First-principles data

Fe₅Pt₃ [Im-3m, cubic]
functional: EAM (force field)
incompressibility: 258 GPa

MoAg [Cmmm, orthorhombic]
functional: PET-MAD-S 1.6 (machine-learned potential)
incompressibility: 155 GPa